{"formula": "P on Si's site with added H near the interface of nitrided SiO2 on the polar faces of 4H-SiC", "case": "d = 5.8 Å into 4H-SiC, interface 1, 4H-SiC (0001) (Si face)/nitrided SiO2", "xc": "TASK", "remark": "one site in one model; the passivant doesn't stay bonded at the defect; the same calculation in HSE06 missed its lab check", "transition level above valence band of 4H-SiC (+2/0) [eV]": 1.06}
{"formula": "beta-Ga2O3", "sg": "C2/m", "case": "Fe on Ga's site next to Li on Ga's site, charge -1, spin 2, on the Ga site with 4 O at a mean 1.84 Å and the Ga site with 6 O at a mean 2.00 Å, about C1 symmetry, nucleus: Li with 4 O at 1.83 to 2.09 Å, part of the defect, 3.4 Å from the atom with the most spin", "xc": "HSE06", "isotropic ⁷Li hyperfine coupling a [MHz]": 0.30, "axial ⁷Li hyperfine coupling b (A∥ = a + 2b) [MHz]": 0.82, "quadrupole coupling eQVzz/h of ⁷Li [MHz]": -0.15, "net spin on the atom (in its Voronoi cell) [electrons]": 0.003}
{"formula": "InAl3P4", "sg": "P-43m", "case": "F on P's site, an ordered alloy", "xc": "HSE06", "remark": "the host's gap may be too narrow", "transition level above valence band (+2/0) [eV]": 0.91, "transition level below conduction band (+2/0) [eV]": 1.49}
{"formula": "amorphous In-Zn-O with In:Zn = 5:1", "case": "H atom (neighbours In at 1.79 Å (which has 5 O), In at 2.24 Å (6 O); nearest O at 2.31 and 2.54 Å) at interstitial H (charge -1; as H on metal; nearest metals In at 1.8 Å, In at 2.2 Å, In at 2.8 Å, In at 3.0 Å and In at 3.3 Å)", "xc": "HSE06 on r2SCAN geometries", "remark": "such values missed their lab check, which had only other elements; a learned potential made the glass; the structure isn't a minimum in HSE06; usually not the lowest form at this charge", "quadrupole coupling C_Q of ²H [MHz]": 0.044, "field-gradient asymmetry η": 0.43}
{"formula": "zinc-blende InSb", "sg": "F-43m", "case": "Be on In's site", "xc": "HSE06", "remark": "this method missed its lab check", "highest stable charge [e]": 0.00, "lowest stable charge [e]": -1}
{"formula": "aqueous cleavage of the Si-O bond of Si(OH)3-OH by water (helped by F⁻)", "case": "3 extra explicit H2O, [etchant] = 1 M, associative pathway", "xc": "ωB97M-V/SMD//B3LYP-D4", "remark": "this method missed its lab check", "Gibbs energy of the reactant complex relative to the separated reactants (25 °C) [kJ/mol]": 6.7, "Gibbs energy of the first transition state relative to the separated reactants (Si-O forms and 2 H transfers, 25 °C) [kJ/mol]": 82.4, "Gibbs energy of the first intermediate relative to the separated reactants (adduct, 25 °C) [kJ/mol]": 59.2, "Gibbs energy of the second transition state relative to the separated reactants (2 H transfers, 25 °C) [kJ/mol]": 74.6, "Gibbs energy of the second intermediate relative to the separated reactants (adduct, 25 °C) [kJ/mol]": 57.5, "Gibbs energy of the third transition state relative to the separated reactants (Si-O breaks, 25 °C) [kJ/mol]": 61.0}
{"formula": "diamond cubic Si", "sg": "Fd-3m", "case": "Bi on Si's site next to Bi on Si's site, net spin 0 μB at charge +2 and 1 μB at charge +1", "xc": "r²SCAN", "remark": "one charge is never the lowest (negative U); the pair isn't bound at some charges; depends on the cell's size; such energies were too low in their lab check", "vertical emission energy if radiative (electron capture at charge +2) [eV]": 0.29, "vertical photoionization energy (electron release from charge +1) [eV]": 0.32, "vertical emission energy if radiative (hole capture at charge +1) [eV]": 0.46, "vertical photoionization energy (hole release from charge +2) [eV]": 0.48}
{"formula": "2H-MoS2", "case": "Ti_Mo-C_S pair, 2H polytype, at the measured lattice, charge 0, atom: S with 1 C at 2.01 Å, 2 Mo at 2.42 Å and 1 Ti at 2.43 Å, 2.0 Å from the defect", "xc": "HSE06 ΔSCF on r2SCAN geometries", "remark": "such values missed their lab check, which had only other elements", "core-level S 2p binding-energy shift (relative to the perfect crystal) [eV]": 0.63}
{"formula": "wurtzite GaN", "sg": "P63mc", "case": "Be on Ga's site next to Zn on Ga's site, net spin 0 μB at charge 0 and 1 μB at charge -1", "xc": "HSE06", "remark": "one charge is never the lowest (negative U)", "mass-weighted displacement ΔQ between the charge states (0/-1) [amu^½ Å]": 5.26, "largest displacement of an atom between the charge states (0/-1) [Å]": 0.71}
{"formula": "α-quartz SiO2(0001) with 9.7 geminal silanols per nm²", "case": "etch step (*O)2Si(OH)2 + HF(g) + HF(g) → (*O)2SiF(OH) + HF(g) + H2O(g) (HF replacing OH, with a second HF as the proton's relay), 1.44 nm² cell", "xc": "ωB97M-V//r2SCAN+rVV10", "remark": "not checked against measurements", "co-adsorption energy of both molecules before reaction (negative if bound) [eV]": -0.93}
{"formula": "amorphous multicomponent oxide with In, Ga and Zn cations in a mole ratio of 1:2:1", "case": "O atom (bonded to 1 In, 2 Ga and 1 Zn; to 2 Ga and 1 Zn without the defect; 2.00 Å from the defect) at an O vacancy with one H 3.3 Å away (charge -1; as H on metal; the missing O was bonded to 2 Ga and 1 Zn; the metals nearest to the vacant site are In at 1.5 Å, Ga at 1.8 Å, Zn at 2.1 Å, In at 3.2 Å and Ga at 3.3 Å)", "xc": "r²SCAN", "remark": "not checked against measurements; a learned potential made the glass; metals trap two of the electrons, and in HSE06 such forms are almost never as stable as charge +1; without the cell's charged background, about 0.2 eV higher per unit of positive charge; with the core hole its sign may differ", "initial-state O 1s binding-energy shift (relative to its element's mean in the defect-free film) [eV]": -0.53, "initial-state O 1s binding-energy shift (relative to the same atom without the defect) [eV]": -0.16}
{"formula": "amorphous In-Zn-O with In:Zn = 1:2", "case": "O atom (neighbours Zn at 2.01 Å (which has 4 O), Zn at 2.01 Å (4 O), Zn at 2.04 Å (4 O), In at 2.21 Å (6 O)), pristine, quenched model 7, 1 eV broadening, energies calibrated against the measured ZnO peak", "xc": "r2SCAN with a full core hole", "remark": "such values missed their lab check; a learned potential made the glass", "onset of the O K-edge absorption (where the cross-section reaches 0.25 Mb) [eV]": 532.05, "centroid of the O K-edge absorption (over 528 to 548 eV) [eV]": 538.05, "peak energy of the O K-edge absorption (the only peak) [eV]": 534.4}
{"formula": "the aqueous cleavage of the P-O bond of PO(OH)2-OPO(OH)2 (a cluster model of phosphosilicate glass) by HF2⁻", "case": "3 further explicit waters, etchant at 1 mol/L, associative path", "xc": "LC-ωPBE-D3(BJ)/SMD//B3LYP-D4", "remark": "this method missed its lab check", "Gibbs energy of the first intermediate relative to the separated reactants (adduct, 25 °C) [kJ/mol]": 12.8}
{"formula": "Y2O3(111) (bixbyite, hydroxylated, bridging OH: 3.1 nm⁻²)", "case": "Cl atom (in ClMoO2; bonded to Mo, and to Y of the surface) of reacted MoO2Cl2 (split into ClMoO2 (on O and Y) and Cl (on Y)), areal coverage of 0.52 per square nanometer", "xc": "HSE06 ΔSCF on r2SCAN+rVV10 geometries", "remark": "not checked against measurements; other products may be lower", "core-level Cl 2p3/2 binding-energy shift (relative to Cl bonded to Mo in gaseous MoO2Cl2) [eV]": -3.92}
{"formula": "RuAl", "sg": "Pm-3m", "case": "Ga migration by the vacancy mechanism, on Al's site, paired with a vacancy of Al", "xc": "RPBE on r2SCAN geometries", "remark": "not checked against measurements; a structure wasn't relaxed in its final electronic state; the vacancy wasn't relaxed in its final electronic state; in the lowest pair an atom of Ru has filled the Al vacancy and left its own site empty", "solute-vacancy binding energy (positive if they attract) [eV]": 0.14}
{"formula": "reaction Al(acac)Cl* → AlCl* + acac* on Al-terminated NiAl(100)", "case": "acac: acetylacetonate", "xc": "harmonic transition-state theory on r2SCAN+rVV10//rev-vdW-DF2", "remark": "the same calculation in rev-vdW-DF2 missed its lab check on barriers; the saddle has no imaginary mode on a rigid slab", "log10 of the forward rate constant in s⁻¹ (200 °C)": 0.7, "log10 of the forward rate constant in s⁻¹ (300 °C)": 3.0, "log10 of the forward rate constant in s⁻¹ (400 °C)": 4.6, "log10 of the backward rate constant in s⁻¹ (300 °C, per site at unit coverages)": 5.2}
{"formula": "BPSG with an atomic ratio B:P:Si = 3:2:14 (modeled as Si28B6P4O75)", "case": "reaction B-O + H2S → B-SH + H-O of one molecule with one B-O bond, one site chosen for a low-lying TS, bond length 1.37 Å, attacked B neighbors: 3 O, leaving O neighbors: 1 B + 1 Si, B–O–Si angle: 118°", "xc": "PBE0-D3(BJ) on r2SCAN+rVV10 geometries", "remark": "the same calculation in r2SCAN+rVV10 missed its lab check on reaction energies; the glass is a bond-switching model; the attacked bond doesn't fully break", "reaction energy (from the free gas and the empty glass, negative if favourable) [eV]": 0.69}
{"formula": "bare AlN(10-10) surface", "case": "ordered monolayer of the carboxylic acid C12H24O2 (R-COOH → RCOO* + H*, R = undecyl, H* on a surface anion)", "xc": "optB88-vdW on rev-vdW-DF2 geometries", "remark": "this kind of calculation missed its lab check", "packing density with the lowest energy per molecule (out of 2.59, 3.24 and 4.32) [molecules/nm²]": 3.24}
{"formula": "alpha-Al2O3", "sg": "R-3c", "case": "C on Al's site next to F on O's site, charge +1, spin 1/2, about C1 symmetry, nucleus: Al with 6 O at 1.76 to 2.17 Å, 3.14 Å from the atom with the most spin", "xc": "PBEsol on HSE06 geometries", "remark": "the isotropic part lacks core polarization", "isotropic ²⁷Al hyperfine coupling a [MHz]": 18.6, "axial ²⁷Al hyperfine coupling b (A∥ = a + 2b) [MHz]": 1.50}
{"formula": "gas-phase reaction HfCp2Cl2 + cyclo[NHSiH2NHSiH2] → Hf(NHSiH2NHSiH2(cyclo[CHCHCHCHCH]))CpCl2", "case": "second reactant: a molecular model of a silazane ring of two Si; surface modeled: silicon nitride", "xc": "transition-state theory with Eckart tunneling on PBE0-D3(BJ)//ωB97X-D3(BJ)", "remark": "not checked against measurements; another of the model's groups binds in the highest saddle, which may lie too low; a structure keeps a stray imaginary mode; part of the path wasn't followed, so the barrier may be higher", "log10 of the rate constant in cm³ molecule⁻¹ s⁻¹ (100 °C, high-pressure limit)": -25.8, "log10 of the rate constant in cm³ molecule⁻¹ s⁻¹ (200 °C, high-pressure limit)": -23.8, "log10 of the rate constant in cm³ molecule⁻¹ s⁻¹ (300 °C, high-pressure limit)": -22.5, "log10 of the rate constant in cm³ molecule⁻¹ s⁻¹ (400 °C, high-pressure limit)": -21.5}
{"formula": "bare Mo(110)", "case": "intact adsorbed WCl5, coverage 0.89 per nm²", "xc": "r2SCAN on r2SCAN+rVV10 geometries", "remark": "at best metastable, as a reacted form is lower", "work function with the adsorbate [eV]": 5.40}
{"formula": "fivefold-coordinated site on GaF3(01-12)", "case": "ligand transfer F* + SiHCl(CH3)2 → H* + SiFCl(CH3)2, which hands H to a top Ga atom (originally bonded to 5 F), cell area 2.01 nm²", "xc": "RPBE//r2SCAN+rVV10", "remark": "not checked against measurements", "energy of the most strongly bound state found (relative to the separated reactants) [eV]": -0.59, "reaction energy (from the most strongly bound state found to the separated products) [eV]": 0.21}
{"formula": "amorphous In-Ga-O with In:Ga = 2:1", "case": "O atom (neighbours Ga at 1.97 Å (which has 6 O), In at 2.06 Å (5 O), In at 2.22 Å (6 O), Ga at 2.30 Å (5 O); 2.05 Å from the defect) at an O vacancy (charge +2; the missing O was bonded to 2 In and 1 Ga; nearest metals In at 2.2 Å, In at 2.2 Å, Ga at 2.9 Å, In at 3.1 Å and Ga at 3.2 Å)", "xc": "r2SCAN with a full core hole", "remark": "such values missed their lab check; a learned potential made the glass", "shift of the onset of the O K-edge absorption (relative to the same atom without the defect) [eV]": -0.86, "shift of the centroid of the O K-edge absorption (relative to the same atom without the defect) [eV]": -0.47}
{"formula": "GaAs", "sg": "F-43m", "case": "substitutional Te on the As site at the As core of the undissociated 60° dislocation, Burgers vector 1/2⟨110⟩, line along ⟨110⟩, glide plane (111), core structure: glide set, with a 5/7 ring and a single period, one defect per 16.0 Å of line", "xc": "r²SCAN", "distance from Te to its nearest atom (in the bulk, charge +1) [Å]": 2.68, "Löwdin charge of Te (in the bulk, charge +1) [e]": 0.30}